First-principles data

gas-phase electron-impact dissociative ionization HOBr + e⁻ → Br⁺ + OH + 2e⁻; r2SCAN-D4//ωB97X-D3(BJ) (remark: not checked against measurements); 0 K thermochemical threshold energy 13.86 eV
the gas-phase dissociative ionization e⁻ + MgH(NHMe) → Mg(NHMe) + H⁺ + 2 e⁻; CCSD(T)//ωB97X-D3(BJ) (remark: not checked against measurements); 0 K thermochemical threshold energy 16.58 eV